We ran r²SCAN+D3(BJ) on a nanosheet of PtS6Ta2 in C2/m (1 layer thick) and found that its WF is 5.65 eV.

When a nanosheet of HfS2Te2Zr in P2/m (N = 2 layers) is calculated with rVV10, the WF is 5.18 eV.